DFT results

compound & space group & case & theory & remark & energy of substitution [eV] \\
\hline
La4CuZn & P4/mmm & Cd at the Cu position, 1 in 4 & PBEsol & - & -0.36 \\
ordered Cd0.5Zn0.5S0.875Te0.125 & Pm & Li at the Zn position (site 1 of 4), 1 in 8 & PET-OMAD-S (machine-learned potential) & - & -0.38 \\
Pt2Zn3Sn2 & P63/mmc & Al substituting for Zn (9-fold site), 1 in 18 & r2SCAN+SOC & doubtful: it includes the strain energy of another functional's geometry & -0.57 \\
ordered Cd0.2Zn0.8O & I-4m2 & Hg at the Zn position (site 1 of 2), 1 in 20 & r2SCAN+rVV10 & - & 2.96 \\
TiRh3In2 & P4/mmm & Hf at the Ti position, 1 in 4 & PBEsol & - & -0.16 \\
PuRuB4 & Cmmm & Sc at the Pu position, 1 in 4 & LDA & not the ground state; doubtful: it includes the strain energy of another functional's geometry & -0.49 \\
Ca3Ag2Zn & P4/mmm & Sc at the Ca position (next to 4 Ag and 4 Zn), 1 in 12 & MACE-MPA-0 (machine-learned potential) & - & 0.13 \\
MgGaAlO4 & C2/m & Cd at the Ga position, 1 in 6 & r2SCAN+D3(BJ)-ATM & doubtful: it includes the strain energy of another functional's geometry & 4.71 \\
CrNi3 & P4/mmm & Pt substituting for Ni (next to 12 Ni), 1 in 27 & r2SCAN & - & -0.33 \\
Cs3As2Cl9 & P-3m1 & Ba at the Cs position (site 2 of 2), 1 in 6 & r2SCAN+D3(BJ)-ATM & - & -0.93 \\
ScNi2 & Fd-3m & Nb at the Sc position, 1 in 8 & PBEsol & - & 1.23 \\
Ti2RhN & R-3m & C at the N position, 1 in 7 & PBEsol & - & 1.94 \\